DFT results

nickel tungstate (P2/c), ε_biax = +0.75% in the (010) plane / LDA+U (remark: not the ground state) / computed band gap: 2.34 eV; vs observed: unstrained NiWO4 (wolframite, P2/c): band gap 2.97 eV
MgZn₂S₂Te (Imm2), uniaxial strain ε = -1.6% along [100] / DD-r2SCANH / computed band gap: 2.40 eV